First-principles data

[harmonic transition-state theory on optB88-vdW//rev-vdW-DF2] SiH₃* dissociation to SiH₂* + H* at the (10-11) surface of ruthenium (remark: the same calculation in rev-vdW-DF2 missed its lab check on barriers): log10 of the reverse rate constant in s⁻¹ at 300 °C, per site at unit coverages = 10.8